{"formula": "hydroxylated (0001) surface of wurtzite ZnO with 5.6 bridging OH groups per nm²", "case": "surface Zn atom (bonded to 3 O, and to O of the adsorbate; 1.3 Å below the adsorbate-free surface's top heavy atom) beside the adsorbed product of the step O-SnMe3* + H2O → O-SnMe2(OH)* + CH4 (earlier: SnMe4 binds at O-H and loses Me as CH4), coverage 0.92 × 10¹⁴ cm⁻²", "xc": "r²SCAN ΔSCF on r²SCAN+rVV10 geometries", "remark": "its lab check passed, but had no case like this; the slab has an unscreened polarization field; the slab's own field lowers the top's lines by roughly 0.2 eV against the substrate's; its calibration, in a metal, may not carry over; the product may have lower forms", "Zn 2p3/2 binding energy (referenced to the vacuum level of the adsorbate-free surface, calibrated to one measured line) [eV]": 1024.16}
{"formula": "amorphous InGaZnO4 of low density (5.53 g/cm³)", "case": "Zn atom (bonded to 4 O; 3.34 Å from the defect) at interstitial H (charge -1; as H on metal; nearest metals Ga at 1.5 Å, Ga at 2.7 Å, Ga at 2.8 Å, Ga at 3.2 Å and Zn at 3.3 Å)", "xc": "r2SCAN", "remark": "such values missed their lab check; a learned potential made the glass; usually not the lowest form at this charge; includes a lasting rearrangement of the glass", "⁶⁷Zn quadrupolar coupling constant C_Q [MHz]": -20.1, "asymmetry η_Q of the quadrupole coupling tensor": 0.82}
{"formula": "Ga on Hf's site near the interface of amorphous HfO2 on amorphous InGaZnO4", "case": "1.7 Å into the amorphous HfO2 from interface 2, at a site bonded to 6 O", "xc": "r2SCAN", "remark": "one site in one model; involves a charge at which the stack's own anions bond to each other; the same calculation in HSE06 missed its lab check", "Fermi level above the amorphous InGaZnO4 VBM at which charge states +1 and -1 have equal formation energy [eV]": 0.92}
{"formula": "β-Si3N4(0001) with Cl and NH coverages of 6.0 and 6.0 nm⁻²", "case": "etch step (*N)2(*NH)SiCl + H2O(g) → (*N)2SiCl(OH)···*NH2 (H2O adding across the Si-N back bond (to *NH)), simulation cell of 1.50 nm²", "xc": "r²SCAN+rVV10", "remark": "this method missed its lab check on barriers", "energy barrier from the adsorbed reactants to the transition state [eV]": 1.65, "transition-state energy minus the sum of the isolated reactant energies [eV]": 1.48}